First-principles data

Q: What does PBEsol give for B2 TiRu?
A: The DOS near E_F (about ±0.2 eV) is 0.268 states/eV per atom, the average Fermi velocity is 6.644 10⁵ m/s, the direction-averaged Drude plasma frequency is 4.975 eV and the mean ρ_0 × λ over crystal directions is 14.48 10⁻¹⁶ Ω m².

Task: estimate the r2SCAN+D3(BJ)-ATM result for AgCu2Sn (P-6m2).
Answer: DOS near E_F (about ±0.2 eV) 0.395 states/eV per atom and average Fermi velocity 9.878 10⁵ m/s